Simulation summary

crystal & system & method & nearest Si neighbor distance of the W solute [Å] & net atomic charge of the W solute (Bader) [e] & Voronoi volume of the W solute [Å³] \\
\hline
substitutional W on the Ni sublattice at the Σ5 (210)/[001] STGB in fluorite NiSi$_2$ & most favorable segregation site, 1 solute per 1.30 nm² & DFT-r2SCAN & 2.45 & 0.07 & 14.0 \\